Crystal, Theory, Remark, Ta-C distance in the transition state (breaking bond) [Å], Magnitude of the transition state's imaginary frequency (rigid slab) [cm-1], Net Bader charge on the adsorbate in the transition state [e], Zero-point correction to the forward barrier [eV]
Ta(CH3C(CH2)CH3)I4* → TaI4* + CH3C(CH2)CH3* on the Al-terminated Al3Ta(110) surface, rev-vdW-DF2, "close to its periodic image, so may depend on the cell's size", 3.38, 22, -2.66, 0.01